At the r2SCAN+U+rVV10 level, W₄PCl₁₁ (C2/m, #12) shows a G of 8 GPa and a Young's modulus of 21 GPa.
According to r2SCAN+rVV10, ordered GeTe₀.₇₅S₀.₂₅ (R3m, #160) has a G of 24 GPa and a Young's modulus of 60 GPa.